Calculated properties

DFT (r2SCAN) gives Ba2ZnTeF4 (Pmn21) a density of 5.08 g/cm³ and a cohesive energy of 4.65 eV/atom.

DFT (r2SCAN) predicts that La7Ti8Sb8O45(BO3) (No. 143) has a density of 5.27 g/cm³, an energy above competing phases of 47 meV/atom and a cohesive energy of 5.91 eV/atom.

DFT (r2SCAN) gives TaNbC2 (P63/mmc) a density of 11.09 g/cm³, an energy above competing phases of -12 meV/atom, a cohesive energy of 8.09 eV/atom and a states at Fermi level of 0.17 per eV per atom.

DFT (r2SCAN) predicts that Cu7S4 (No. 215) has a density of 5.86 g/cm³, an energy above competing phases of 50 meV/atom, a cohesive energy of 3.74 eV/atom and a states at Fermi level of 0.40 per eV per atom. When Cu7S4 (anilite, Pnma) is measured, the density is 5.68 g/cm³ (calculated from X-ray cell).

DFT (r2SCAN) gives BaCaLuSi2O2N2F5 (No. 82) a density of 5.11 g/cm³, an energy above competing phases of 265 meV/atom and a cohesive energy of 5.74 eV/atom.

r2SCAN+rVV10 predicts that KGaTi2O6 (No. 63) has a density of 3.84 g/cm³, an energy above competing phases of 23 meV/atom and a cohesive energy of 5.98 eV/atom.

DFT (r2SCAN) predicts that FeAu (No. 129) has a density of 14.07 g/cm³, a cohesive energy of 4.00 eV/atom and a states at Fermi level of 0.698 per eV per atom.

DFT (PBEsol) predicts that W3Os2SiC (Fd-3m) has a density of 17.60 g/cm³, an energy above competing phases of 112 meV/atom and a states at Fermi level of 0.54 per eV per atom.

DFT (r2SCAN) gives TiWN2 (No. 62) a density of 11.13 g/cm³, an energy above competing phases of 106 meV/atom, a cohesive energy of 6.66 eV/atom and a states at Fermi level of 0.15 per eV per atom.

r2SCAN+U+rVV10 predicts that Ag2MnTeO6 (P6322) has a density of 6.56 g/cm³ and an energy above competing phases of -33 meV/atom.

DFT (PBEsol) predicts that NaReN2F (No. 123) has a density of 7.01 g/cm³, an energy above competing phases of 533 meV/atom and a states at Fermi level of 0.29 per eV per atom.

DFT (r2SCAN) predicts that LiNi4Co4Ga3O16 (No. 5) has a density of 5.90 g/cm³ and a cohesive energy of 4.86 eV/atom.

DFT (PBEsol) predicts that Ti5B6 (No. 65) has a density of 4.67 g/cm³, an energy above competing phases of 3 meV/atom and a states at Fermi level of 0.39 per eV per atom.

DFT (r2SCAN) predicts that Ag2WTe4 (No. 121) has a density of 6.55 g/cm³ and a cohesive energy of 3.28 eV/atom.

r2SCAN+rVV10 gives CuIn3Se5 (No. 1) a density of 5.55 g/cm³, an energy above competing phases of 4 meV/atom and a cohesive energy of 3.45 eV/atom.

HSE06+D3 predicts that In11IrSi12Se36 (No. 150) has a density of 5.50 g/cm³.

DFT (r2SCAN) predicts that Mg2Zr5O12 (No. 1) has a density of 5.26 g/cm³, an energy above competing phases of 32 meV/atom and a cohesive energy of 7.02 eV/atom.

DFT (r2SCAN) gives MnSc14HfO24 (No. 2) a density of 4.33 g/cm³, an energy above competing phases of 11 meV/atom and a cohesive energy of 7.10 eV/atom.

r2SCAN+D4 gives Lu2C (No. 227) a density of 9.84 g/cm³, an energy above competing phases of 8 meV/atom and a states at Fermi level of 0.50 per eV per atom.

DFT (r2SCAN) gives AcAlP2 (Pnma) a density of 5.41 g/cm³, an energy above competing phases of 78 meV/atom and a cohesive energy of 4.65 eV/atom.

DFT (r2SCAN) predicts that Na5InO4 (No. 59) has a density of 3.22 g/cm³, an energy above competing phases of 6 meV/atom and a cohesive energy of 3.48 eV/atom.

DFT (r2SCAN) predicts that NbGa2 (No. 70) has a density of 7.79 g/cm³, an energy above competing phases of 207 meV/atom, a cohesive energy of 4.21 eV/atom and a states at Fermi level of 0.80 per eV per atom.

DFT (r2SCAN) predicts that α-rhodium(III) oxide has a density of 7.97 g/cm³ and a cohesive energy of 4.77 eV/atom. When it is measured, the density is 8.2 g/cm³ (hexagonal, 298 K).

DFT (r2SCAN) predicts that Cd3In3As2PSe3 (No. 156) has a density of 5.40 g/cm³, an energy above competing phases of 18 meV/atom and a cohesive energy of 2.82 eV/atom.

r2SCAN+rVV10 gives Li4Ca4Sb3As (No. 189) a density of 3.63 g/cm³, an energy above competing phases of 29 meV/atom and a cohesive energy of 3.35 eV/atom.

DFT (r2SCAN) predicts that Nb3Re (Fm-3m) has a density of 11.41 g/cm³, an energy above competing phases of 4 meV/atom, a cohesive energy of 6.88 eV/atom and a states at Fermi level of 0.66 per eV per atom.

DFT (r2SCAN) predicts that CsBa7Ir12O36(O2) (No. 146) has a density of 7.82 g/cm³, an energy above competing phases of 16 meV/atom, a cohesive energy of 5.09 eV/atom and a states at Fermi level of 0.31 per eV per atom.

DFT (r2SCAN) gives K2BaSiTe4 (No. 114) a density of 4.21 g/cm³, an energy above competing phases of 23 meV/atom and a cohesive energy of 3.30 eV/atom.

r2SCAN+rVV10 gives Na2Y2Hg3 (No. 166) a density of 7.84 g/cm³, an energy above competing phases of 112 meV/atom, a cohesive energy of 2.20 eV/atom and a states at Fermi level of 0.61 per eV per atom.

DFT (r2SCAN) gives Ta2MoS6 (No. 193) a density of 6.03 g/cm³, an energy above competing phases of 17 meV/atom, a cohesive energy of 5.47 eV/atom and a states at Fermi level of 0.42 per eV per atom.

DFT (r2SCAN) gives Tl4Zr2Si3O12 (No. 167) a density of 6.91 g/cm³, an energy above competing phases of 82 meV/atom and a cohesive energy of 5.77 eV/atom.

r2SCAN+rVV10 predicts that Ge6SiTe7 (No. 148) has a density of 5.72 g/cm³, an energy above competing phases of 23 meV/atom, a cohesive energy of 3.37 eV/atom and a states at Fermi level of 0.05 per eV per atom.